We ran vdW-DF-cx on VMn in Pm-3m and found that its bulk modulus K is 279 GPa.
When In<sub>2</sub>GaAsSb<sub>2</sub> in Pmn2<sub>1</sub> (uniaxial [100] strain of +2.4%) is calculated with PBEsol, the a-axis length is 4.522 angstrom, the cell parameter along the b axis is 13.26 angstrom, the c-axis lattice parameter is 6.140 angstrom, the crystallographic density D<sub>x</sub> is 5.573 g/cm³, the average nearest-neighbour interatomic distance is 2.619 angstrom and the shortest As nearest-neighbour distance is 2.459 angstrom.
We ran PBEsol on Ga<sub>2</sub>AlP<sub>2</sub>As in P3m1 (under biaxial strain of -1.2% in the (0001) plane) and found that its calculated direct band gap is 1.311 eV.
When PbSi<sub>4</sub>Ge<sub>5</sub> in R3m is calculated with LDA, the near-Fermi-level density of states (DOS, window half-width ≈ 0.2 eV) is 0.120 states/eV per atom.
When Fe<sub>6</sub>CoPt in P4/mmm (uniaxial [110] strain of -2.4%) is calculated with SevenNet-l3i5 (machine-learned potential), the E(ε) − E(0) is 1.950 meV atom⁻¹ and the longitudinal stress in uniaxial tension (+) or compression (−) is -2.226 GPa.
When elemental ruthenium is calculated with WC, the near-Fermi-level density of states (DOS, window half-width ≈ 0.2 eV) is 0.786 states/eV per atom and the mean carrier speed at the Fermi energy is 6.856 10⁵ m/s.
We ran PBEsol on Fe2NiPtB4 in Pm (-2% biaxial strain in the (001) plane) and found that its a-axis length is 3.893 angstrom, its cell parameter along the b axis is 3.050 angstrom, its c-axis lattice parameter is 5.616 angstrom, its crystallographic density D<sub>x</sub> is 10.18 g/cm³, its average nearest-neighbour interatomic distance is 1.950 angstrom and its shortest B nearest-neighbour distance is 1.807 angstrom.
We ran PET-OMat-S (machine-learned potential) on Ta<sub>2</sub>AsP in Imm2 and found that its G<sub>VRH</sub> is 105.4 GPa, its aggregate Young's modulus Y (VRH) is 266.9 GPa, its Poisson's ratio (Voigt–Reuss–Hill average) is 0.266, its v<sub>L</sub> (polycrystal) is 5.339 km/s, its S-wave velocity of the polycrystalline material is 3.014 km/s and its Debye temperature from elastic wave velocities is 390.2 K.